First-principles data

| Formula | Symmetry | Functional | Result |
|---|---|---|---|
| TlCaBr<sub>3</sub> | Pnma | r²SCAN+rVV10 | ΔH<sub>f</sub> -1.8 eV atom⁻¹ |
| Rb<sub>4</sub>InCrCl<sub>8</sub> | Cmmm | a learned potential, on a structure that the potential relaxed and DFT didn't | equilibrium volume V<sub>0</sub> from ML force field relaxation only (no DFT relaxation) 31.11 A^3/atom; MLFF formation energy E<sub>form</sub> of the MLFF-optimised structure without DFT re-optimisation -1.818 eV atom⁻¹; energy relative to competing phases from a machine-learning potential, on a geometry optimized with the potential but not with DFT 84 meV/atom |